First-principles data

- 2×1-reconstructed Si(100) with OH and H sharing each dimer and no alternation of the OH side along the row, reaction O-H* + Sn(NMe2)4 → O-Sn(NMe2)3* + HNMe2 (first ligand exchange), slab model with a 1.18 nm² lateral cell: HSE06-D3(BJ)//r2SCAN+rVV10 (remark: r2SCAN+rVV10 missed its lab check on barriers; a lower path may exist) activation energy with respect to the adsorbed reactant 0.12 eV, E$_{TS}$ relative to separated reactants -1.16 eV, E$_a$,rev (from adsorbed products) 0.68 eV, overall energy barrier including desorption (largest rise from any state to a later one) 0.44 eV
- otherwise unpassivated AlSb(110) surface, reaction C2H5* + H* → C2H6(g) (recombinative desorption) at two top atoms that face each other across a trough (Al-C2H5 and Sb-H), slab model with a 1.61 nm² lateral cell: r2SCAN+rVV10 (remark: this method missed its lab check on barriers) barrier height 0.91 eV, E$_a$,rev (from adsorbed products) 1.71 eV
- hydroxylated (101) surface of α-cristobalite SiO$_2$, 4.9 OH nm⁻², all single silanols, reaction O-Sb(NMe2)2* + H2O → O-Sb(NMe2)(OH)* + HNMe2 (co-reactant's ligand exchange; following O-H* + Sb(NMe2)3 → O-Sb(NMe2)2* + HNMe2; the grafted Sb is bonded to one O of the surface), slab model with a 1.63 nm² lateral cell: ωB97M-V//r2SCAN+rVV10 (remark: r2SCAN+rVV10 missed its lab check on barriers; a higher saddle may lie on the way; the saddle covers only a later part of the step) activation energy with respect to the adsorbed reactant 0.52 eV, E$_{TS}$ relative to separated reactants -0.12 eV
- bare monoclinic ZrO2(001), etch step *Zr + *OH + HBr(g) → *Zr-Br + H2O(g) (HBr turning OH into H2O; once the site has reacted with 1 HBr), 1.07 nm² cell: HSE06-D3(BJ)//r2SCAN+rVV10 (remark: not checked against measurements; a lower path may exist; the barrier may be largely the molecule's release from another site; the path doesn't form the gaseous product; the surface is metastable, as it has a lower form) reaction barrier measured from the adsorbed initial state 0.72 eV, TS energy relative to isolated reactants 0.17 eV
- hydroxyl-terminated β-Ga$_2$O$_3$(010), 5.8 terminal OH and 5.8 bridging OH per nm², reaction O-SnMe3* + H2O → O-SnMe2(OH)* + CH4 (co-reactant's ligand exchange; following O-H* + SnMe4 → O-SnMe3* + CH4; the grafted Sn is bonded to one O of the surface), slab model with a 1.37 nm² lateral cell: rev-vdW-DF2//r2SCAN+rVV10 (remark: r2SCAN+rVV10 missed its lab check on barriers) activation energy with respect to the adsorbed reactant 1.36 eV, E$_{TS}$ relative to separated reactants 0.53 eV, E$_a$,rev (from adsorbed products) 1.59 eV
- hydroxylated Al$_2$O$_3$(0001) of the α phase, with 15.3 bridging OH groups per nm², reaction O-Si(OEt)3* + H2O → O-Si(OH)(OEt)2* + EtOH (co-reactant's ligand exchange; following O-H* + Si(OEt)4 → O-Si(OEt)3* + EtOH; the grafted Si is bonded to one O of the surface), simulation box cross-sectional area: 1.37 nm2: HSE06-D3(BJ)//r2SCAN+rVV10 (remark: r2SCAN+rVV10 missed its lab check on barriers) ΔE‡ relative to the adsorbed reactants 1.60 eV, TS energy relative to isolated reactants 1.01 eV, activation barrier for the reverse reaction, starting from the adsorbed products 1.47 eV
- β2(2×4) reconstruction of otherwise bare InAs(001), reaction Cl* + H* → HCl(g) (recombinative desorption) at a threefold atom at the trench's edge and the dimer atom that it bears (In-Cl and As-H), slab model with a 2.96 nm² lateral cell: r2SCAN+rVV10 (remark: this method missed its lab check on barriers) barrier height 1.08 eV, E$_a$,rev (from adsorbed products) 0.11 eV, overall energy barrier including desorption (largest rise from any state to a later one) 1.29 eV
- clean (001) surface of GaAs in the c(4×4)β structure, reaction AsH2C(CH3)3(g) → AsHC(CH3)3* + H* (dissociative adsorption) at the two atoms of one dimer (bare As and bare As), central dimer of the block, 1.28 nm² surface cell: RPBE//r2SCAN+rVV10 (remark: r2SCAN+rVV10 missed its lab check on barriers) activation energy with respect to the adsorbed reactant 1.74 eV, E$_{TS}$ relative to separated reactants 1.99 eV, overall kinetic barrier (largest cumulative energy climb between any state and a later one) 1.99 eV
- β-Si$_3$N$_4$(0001) terminated with 6.0 NH$_2$ and 6.0 NH groups per nm², reaction N-H* + Ga(NMe2)3 → N-Ga(NMe2)2* + HNMe2 (first ligand exchange), simulation box cross-sectional area: 1.50 nm2: RPBE//r2SCAN+rVV10 (remark: r2SCAN+rVV10 missed its lab check on barriers) ΔE‡ relative to the adsorbed reactants 0.61 eV, TS energy relative to isolated reactants 1.10 eV, activation barrier for the reverse reaction, starting from the adsorbed products 1.01 eV, overall energy barrier including desorption (largest rise from any state to a subsequent one) 1.10 eV
- clean InN(10-10), reaction N2H4(g) → NH2* + NH2* (dissociative adsorption; NH2 goes to the N atom and NH2 to the In atom) at two bonded surface atoms (bare In and bare N), 1.61 nm² cell: r2SCAN+rVV10 (remark: this method missed its lab check on barriers; a higher saddle may lie on the way) activation energy with respect to the adsorbed reactant 3.39 eV, E$_{TS}$ relative to separated reactants 1.47 eV, reverse barrier 3.66 eV
- Ge(001)-(2×1), bare except at the reaction site, reaction AsH* → As* + H* (decomposition of an adsorbed fragment; the group's H moves to a surface Ge atom that is three or more bonds from its site) bridging neighbouring atoms of two dimers in one row (Ge and Ge), slab model with a 2.56 nm² lateral cell: r2SCAN+rVV10 (remark: this method missed its lab check on barriers; a spin crossing wasn't calculated; its electronic state is in doubt; other bonds change too; the surface rearranged as it relaxed) barrier height 1.13 eV, reverse barrier 1.50 eV
- 4H-SiC(0001) fully OH-covered, one OH per top Si atom, reaction O-H* + ZnEt2 → O-ZnEt* + C2H6 (first ligand exchange), simulation box cross-sectional area: 0.98 nm2: HSE06-D3(BJ)//r2SCAN+rVV10 (remark: r2SCAN+rVV10 missed its lab check on barriers; on the hexagonally stacked one of this polytype's two terraces) ΔE‡ relative to the adsorbed reactants 0.57 eV, TS energy relative to isolated reactants 0.03 eV, activation barrier for the reverse reaction, starting from the adsorbed products 2.07 eV, overall energy barrier including desorption (largest rise from any state to a subsequent one) 0.57 eV